rev-vdW-DF2 predicts that the loss of one H atom from adsorbed CH2CC(O)O to the Ir(100) surface, leaving CHCC(O)O* and H* has a TS C···H distance (bond cleavage) of 1.54 Å, a magnitude of the TS imaginary frequency with the slab atoms held fixed of 896 cm⁻¹, a net atomic Bader charges summed over the adsorbate in the transition state of -0.88 e and a ΔE_ZPE‡ for the forward reaction of -0.17 eV.